| Compound | Symmetry | Functional | Result |
|---|---|---|---|
| Ti₂ZrNi₄Si₄ | Immm | GGA-PBEsol | modulus of rigidity (Hill average) 114.3 GPa; VRH Young's modulus 285.2 GPa; max. Γ phonon freq. (computed cell) 448.3 cm⁻¹; Poisson's ratio ν_H in the Hill approximation 0.248; speed of sound (longitudinal, polycrystalline) 7.421 km/s; polycrystalline transverse sound velocity 4.296 km/s |
| Au₈Ge | I4/mmm | HISS | N(E) within ~0.4 eV of E_F 0.246 states/eV per atom |